DFT results

According to r2SCAN+rVV10, SiH₄ on α-cristobalite SiO₂ (101) with 4.9 CH₃ groups bonded to Si per square nanometre (coverage 0.61 × 10¹⁴ cm⁻², molecular state) has a surface deformation energy of 0.01 eV, an adsorbate contribution to the deformation energy of 0.00 eV, an adsorbate-slab interaction energy, excluding deformation energies of -0.17 eV, a non-local van der Waals contribution to the adsorption energy of -0.13 eV, a change in vibrational zero-point energy (ZPE) due to adsorption of 0.04 eV and a largest harmonic wavenumber of the adsorbed species of 2245 cm^-1.